Task: estimate the rev-vdW-DF2 result for IrCl(CO)3 on the (111) surface of iridium precovered with 5.8 CH3 species per nm² (1.03 nm² surface supercell) (remark: an adsorbed state may be short-lived).
Answer: shortest bond from adsorbate Ir to surface Ir 2.71 Å, closest C(ads)–Ir(surf) contact 1.98 Å, closest Cl(ads)–Ir(surf) contact 2.37 Å, longest iridium-carbon bond length in the adsorbate 2.06 Å, longest carbon-oxygen bond length in the adsorbate 1.19 Å and Ir–Cl bond length in the adsorbate 2.59 Å